Calculated properties

orthorhombic AuCuSn8 in C222, no. 21, uniaxially strained by +0.8% along [010] | DFT (PBE) | longest Sn–neighbour distance in the first coordination sphere: 3.142 Å | mean transverse strain ε_trans: -0.307 %
PbSnO3 in Amm2 | DFT (PBE) | longest Sn–neighbour distance in the first coordination sphere: 2.137 Å
monoclinic SnGeTe2 in Cm, no. 8, applied [001]–[010] shear of +3.6% | DFT (PBEsol) (remark: doubtful) | longest Sn–neighbour distance in the first coordination sphere: 3.282 Å
orthorhombic TiSnS4 in Imma, no. 74, (001) plane strained biaxially by -1.5% | DFT (PBE) | longest Sn–neighbour distance in the first coordination sphere: 2.647 Å | εzz (z normal to the (001) plane): 1.318 %
monoclinic SnGeSi4N8 in Pm, no. 6, (001) plane strained biaxially by +2.4% | DFT (PBE) | longest Sn–neighbour distance in the first coordination sphere: 2.045 Å | εzz (z normal to the (001) plane): -1.793 %
monoclinic SnGeSi2O8 in P2/m, no. 10, uniaxially strained by +3% along [010] | DFT (PBE) | longest Sn–neighbour distance in the first coordination sphere: 2.094 Å | mean transverse strain ε_trans: -0.929 %
orthorhombic Hf3SnO8 in Amm2, no. 38, (001) plane strained biaxially by +3.6% | DFT-LDA | longest Sn–neighbour distance in the first coordination sphere: 2.108 Å | εzz (z normal to the (001) plane): -1.471 %
orthorhombic SnGe in Imm2, no. 44 | r2SCAN meta-GGA | longest Sn–neighbour distance in the first coordination sphere: 2.787 Å
orthorhombic CdSbSnI in Pmmn, no. 59, pressurized to 0.5 GPa | PBE+D3(BJ) | longest Sn–neighbour distance in the first coordination sphere: 3.449 Å | volumetric strain: -1.550 %
orthorhombic SnGeO4 in Cmmm, no. 65, (001) plane strained biaxially by +3% | DFT (PBEsol) | longest Sn–neighbour distance in the first coordination sphere: 2.151 Å | εzz (z normal to the (001) plane): -1.836 %
orthorhombic Sn2S3Se in Ima2, no. 46 | DFT (PBE) | longest Sn–neighbour distance in the first coordination sphere: 2.720 Å
PtSn4 in Ccce | DFT (PBEsol) | longest Sn–neighbour distance in the first coordination sphere: 3.022 Å